interstitial H near the interface of HfO2/SiO2 on Si(001), 1.4 Å into the amorphous SiO2 from interface 1, the upper (001) face of Si against SiO2, bonded to 2 Si at charge +1, bonded to 1 Si at charge -1; HSE06 (remark: one site in one model; its rebonding leaves an atom further out short of a bond; this method missed its lab check); vertical level above valence band of Si (charge 0 to -1) 1.16 eV; relaxation energy after the vertical transition (charge 0 to -1) 0.32 eV; mass-weighted displacement ΔQ between the charge states (0/-1) 2.8 amu^½ Å
intermediate in the aqueous cleavage of the Si-O bond of Si(OH)2-O in the ring Si(OH)2O(SiH2O)2 (a cluster model of strained SiO2) by H2F3⁻, 3 further explicit waters, etchant at 1 mol/L, associative path; at this point: adduct; B3LYP-D4/C-PCM; Si-O distance (bond to the leaving group) 1.689 Å; Si-F distance (new bond) 1.737 Å; angle between the new bond and the bond to the leaving group 88 degrees
in-plane Cl diffusion along the coincidence interface between Rh(111) and Si-terminated 3C-SiC(111), coincidence-site match of 4:3 surface cells, θ = 30°, SiC strain 0.7%, 0.7%; RPBE (remark: the same calculation in r2SCAN missed its lab check; an idealized interface); energy of the substitutional Cl above the most stable state of Cl there 0.03 eV; energy of the pair of substitutional Cl and a vacancy on Rh sites above the most stable state of Cl there 0.00 eV; energy of the Cl interstitial or interstitialcy above the most stable state of Cl there 1.87 eV
V_O defect in the interface region of HfO₂ on Si(001), 1.0 Å into the amorphous HfO2 from interface 2, the lower (001) face of Si against HfO2, total charge +1, reaction: H in the O vacancy → the vacancy + H on a nearby anion; HSE06 (remark: one path at one site in one model; not checked against measurements); forward barrier 1.52 eV; reverse barrier 0.75 eV; reaction energy (final less initial state) 0.76 eV